DFT results

| Crystal | Case | Theory | Remark | Result |
|---|---|---|---|---|
| reaction CH3N* → CH2N* + H* on Si-terminated ZrSi2(021) (axes c < a < b) | - | r2SCAN+rVV10//rev-vdW-DF2 | not checked against measurements | Δ$_r$E for separately adsorbed species 0.21 eV |
| WO$_2$Br(a) → WOBr(a) + O(a) on the W(110) facet | - | optB88-vdW//rev-vdW-DF2 | this method puts whole depositions too far uphill | Δ$_r$E for separately adsorbed species -0.92 eV |
| clean Ge(001)-2×1, with its top layer of Si | reaction BH3(g) → BH2* + H* (dissociative adsorption) at the two atoms of one dimer (bare Si and bare Si), 2.56 nm² cell | rev-vdW-DF2//r2SCAN+rVV10 | not checked against measurements | ΔE$_{rxn}$ from the separated reactants to the product -1.87 eV |
| CHCCH(a) → CHCC(a) + H(a) on the Mo(111) facet | - | rev-vdW-DF2 | not checked against measurements | Δ$_r$E for separately adsorbed species -0.24 eV |
| AlHCl(a) → AlCl(a) + H(a) on the Co(0001) facet | - | rev-vdW-DF2 | this method puts whole depositions too far uphill | Δ$_r$E for separately adsorbed species -0.83 eV |
| elementary step *NH$_2$ + *O → *NH + *OH on the Si-terminated RhSi(011) surface (MnP structure, b < a < c) | - | r2SCAN+rVV10//rev-vdW-DF2 | not checked against measurements | Δ$_r$E for separately adsorbed species 0.16 eV |
| amorphous SiBCN containing 8 atomic percent hydrogen (modeled as Si$_{28}$B$_{24}$N$_{54}$C$_8$H$_{10}$) | reaction Si-N + NH3 → Si-NH2 + H-N of one molecule with one Si-N bond, for a single 1.71 Å bond selected for its low transition-state energy, attacked Si coordinated by 2 N and 1 C, leaving N by 3 Si at 112° and 114° to that bond | r2SCAN+rVV10 | this method missed its lab check on reaction energies; the glass is a bond-switching model; this glass's gap and easiest reactions may be those of defects; the attacked bond doesn't fully break | ΔE$_{rxn}$ (vs. free molecule + empty glass, negative = favourable) -0.97 eV |
| densified amorphous SiO2 | reaction Si-O + H2O → Si-OH + H-O of one molecule with one Si-O bond, lowest found in a search over such bonds | r2SCAN on r2SCAN+rVV10 geometries | the same calculation in r2SCAN+rVV10 missed its lab check on reaction energies; the glass is a bond-switching model | ΔE$_{rxn}$ (vs. free molecule + empty glass, negative = favourable) -0.69 eV |